Formula & Space group & Functional & Result \\
\hline
LaZrNi2As2 & P-3m1 & DFT-r2SCAN & per-atom electron population of the occupied La(5d) states 2.2; DOS-weighted average of E − E$_F$ over occupied La 5d states -2.56 eV; per-atom electron population of the occupied La(4f) states 0.2; DOS-weighted average of E − E$_F$ over occupied La 4f states -2.03 eV; per-atom electron population of the occupied Zr(4d) states 3.1; DOS-weighted average of E − E$_F$ over occupied Zr 4d states -2.65 eV \\
SrScAl$_4$ & F$\bar{4}$3m & DFT-r2SCAN & per-atom electron population of the occupied Sc(3d) states 1.8; DOS-weighted average of E − E$_F$ over occupied Sc 3d states -1.34 eV; per-atom electron population of the occupied Al(3p) states 2.4; DOS-weighted average of E − E$_F$ over occupied Al 3p states -2.99 eV \\
C$_{10}$H$_{30}$N$_4$NiO$_6$ & P$\bar{1}$ & r²SCAN+rVV10 & per-atom electron population of the occupied N(2p) states 4.0; barycentre of the filled part of the N 2p band referenced to the valence band edge E$_v$ -6.07 eV; per-atom electron population of the occupied H(1s) states 0.6; barycentre of the filled part of the H 1s band referenced to the valence band edge E$_v$ -6.58 eV; per-atom electron population of the occupied Ni(3d) states 8.3; barycentre of the filled part of the Ni 3d band referenced to the valence band edge E$_v$ -1.69 eV \\
La$_2$Pd$_4$As$_3$Te & P$\bar{4}$m2 & DFT-r2SCAN & per-atom electron population of the occupied Te(5p) states 4.0; DOS-weighted average of E − E$_F$ over occupied Te 5p states -4.74 eV \\
Cr$_5$Rh & Cmmm & DFT-r2SCAN & per-atom electron population of the occupied Cr(3d) states 5.0; DOS-weighted average of E − E$_F$ over occupied Cr 3d states -2.31 eV; per-atom electron population of the occupied Rh(4d) states 8.3; DOS-weighted average of E − E$_F$ over occupied Rh 4d states -3.10 eV \\
MnSbF$_4$ & I4$_1$/amd & r²SCAN+U & per-atom electron population of the occupied Mn(3d) states 5.2; barycentre of the filled part of the Mn 3d band referenced to the valence band edge E$_v$ -3.92 eV; per-atom electron population of the occupied Sb(5s) states 1.8; barycentre of the filled part of the Sb 5s band referenced to the valence band edge E$_v$ -8.16 eV; per-atom electron population of the occupied Sb(5p) states 1.6; barycentre of the filled part of the Sb 5p band referenced to the valence band edge E$_v$ -4.47 eV \\
AgGa6Al & P-1 & DFT-r2SCAN & per-atom electron population of the occupied Al(3p) states 2.1; DOS-weighted average of E − E$_F$ over occupied Al 3p states -4.18 eV \\
ZrCuSi$_2$ & I4/mmm & DFT-r2SCAN & per-atom electron population of the occupied Zr(4d) states 3.3; DOS-weighted average of E − E$_F$ over occupied Zr 4d states -2.74 eV; per-atom electron population of the occupied Cu(3d) states 9.7; DOS-weighted average of E − E$_F$ over occupied Cu 3d states -3.91 eV; per-atom electron population of the occupied Si(3p) states 2.9; DOS-weighted average of E − E$_F$ over occupied Si 3p states -3.49 eV \\